{"compound": "vitreous SiO₂", "system": "reaction Si-O + HBr → Si-Br + H-O of one molecule with one Si-O bond, at one 1.64 Å bond picked for a low transition state, with the attacked Si bonded to 4 O, and the leaving O to 2 Si at an angle of 128° to the bond, at the transition state", "method": "r2SCAN+rVV10", "remark": "a learned potential made the glass", "d(Si–O) between the attacked and leaving atoms [Å]": 1.86, "Si–Br distance (attacked atom to the molecule's Br) [Å]": 2.66, "r(Br_mol···H_transferred) [Å]": 1.98, "distance between the leaving O and the transferred H [Å]": 1.02}
{"compound": "the reaction CNH2* → CNH* + H* on Si-terminated HfSi(210) (axes b < c < a)", "method": "harmonic transition-state theory on RPBE//rev-vdW-DF2", "log₁₀ of the forward rate constant kf (s⁻¹) at 200 °C": 2.9, "log₁₀ of the forward rate constant kf (s⁻¹) at 300 °C": 4.8, "log₁₀ of the forward rate constant kf (s⁻¹) at 400 °C": 6.1, "log₁₀(k_−1/s⁻¹), reverse step, per site with θ = 1 for each reacting adsorbate, T = 300 °C": 6.6}